Simulation summary

[DFT (r2SCAN)] amorphous 5:1:3 indium-gallium-zinc oxide, 8 Ga atoms, defect-free quenched configuration #6 (remark: not checked against measurements; a learned potential made the glass): standard deviation over atoms of the initial-state Ga 1s shift = 0.20 eV, lowest initial-state Ga 1s binding-energy shift (relative to their mean) = -0.26 eV, highest initial-state Ga 1s binding-energy shift (relative to their mean) = 0.31 eV